Calculated properties

At the r2SCAN-L level, Nb₃Pb₂ (space group P4/mbm) (remark: doubtful: it includes the strain energy of another functional's geometry) shows a formation energy from the elements of 0.50 eV per atom.